Simulation summary

| compound | case | method | remark | result |
|---|---|---|---|---|
| bare RuAl(110) surface | surface Ru atom (bonded to 6 Al and 4 Ru, and to C of the adsorbate; 0.1 Å above the adsorbate-free surface's top heavy atom; one of 2 alike) beside intact adsorbed CF, adsorbed at an areal density of 1.00/nm² | RPBE ΔSCF on r²SCAN+rVV10 geometries | its lab check passed, but had no case like this; its calibration, in a metal, may not carry over; at best metastable, as a reacted form is lower | Ru 3d5/2 binding energy (referenced to the Fermi level, calibrated to one measured line) 279.13 eV |
| clean Ru(0001) | surface Ru atom (bonded to H and 9 Ru, and to C of the adsorbate; level with the adsorbate-free surface's top heavy atom; one of 2 alike) beside reacted HfCp2Cl2 (split into C10H10ClHf (on Ru) and Cl (on Ru)), adsorbed at an areal density of 0.99/nm² | PBEsol ΔSCF on r²SCAN+rVV10 geometries | its lab check passed, but had no case like this; other products may be lower | Ru 3d5/2 binding energy (referenced to the Fermi level, calibrated to one measured line) 279.78 eV; Ru 3d5/2 binding energy shift relative to the substrate peak -0.21 eV |
| β-Si3N4(0001) with 6.0 NH2 and 6.0 NH per nm² | Ru atom (in C5H5Ru; bonded to 5 C, and to 2 N of the surface) of the adsorbed product of the step N-H* + RuCp2 → N-Ru(C5H5)* + CpH, coverage 0.67 per nm² | PBEsol ΔSCF on r²SCAN+rVV10 geometries | its lab check passed, but had no case like this; its calibration, in a metal, may not carry over; the product may have lower forms; less sure for a transition metal in a compound | Ru 3d5/2 core ionization energy (relative to the vacuum level of the surface with no adsorbate, calibrated using one experimental peak) 284.18 eV |
| bare C54-phase TiSi2(001) | Ru atom (in O4Ru; bonded to 4 O, and to Si and 2 Ti of the surface) of reacted RuO4 (split into O3Ru (on Si and Ti) and O (on Si and Ti)), adsorbed at an areal density of 0.64/nm² | r²SCAN ΔSCF on r²SCAN+rVV10 geometries | its lab check passed, but had no case like this; the thin slab distorts; the surface is metastable, as it has a lower form; its calibration, in a metal, may not carry over; other products may be lower; less sure for a transition metal in a compound | Ru 3d5/2 binding energy (referenced to the Fermi level, calibrated to one measured line) 279.71 eV |